First-principles data

Formula  Symmetry  Case  Method  Result
Ti$_{2}$CN  I4$_{1}$/amd  chlorine in an interstitial position, Cl replaces C and the displaced C goes off-lattice (lowest-energy site), neighbours 6 Ti/8 N/1 C  r²SCAN  vibrational energy ħω of Cl in the fixed host (lowest of three modes) 39 meV; vibrational energy ħω of Cl in the fixed host (middle of three modes) 44 meV; vibrational energy ħω of Cl in the fixed host (highest of three modes) 46 meV
Hf  P63/mmc  Cl migration by the interstitial mechanism, at the highest saddle for diffusion in three dimensions, Cl next to 6 Hf  r²SCAN  vibrational energy ħω of Cl in the fixed host (lower of two modes across the path) 29 meV; vibrational energy ħω of Cl in the fixed host (higher of two modes across the path) 57 meV